formula & functional & remark & segregation energy referenced to the solute's lowest-energy site in bulk Ru (negative values favor segregation) [eV] \\
\hline
diffusion of Ta along the (10-11)[1-210] symmetric tilt GB in hcp Ru & PBEsol & the same calculation in r2SCAN missed its lab check & -0.40 \\